{"compound": "Ru2Pt7", "space_group": "P-31m", "method": "r²SCAN+rVV10", "formation energy [eV per atom]": 0.02}
{"compound": "PtPdCu₃", "space_group": "Imm2", "system": "lattice fixed to that of PtPdNi₃", "method": "HSE06", "density of states within about 0.2 eV of the Fermi level [states/eV per atom]": 0.302}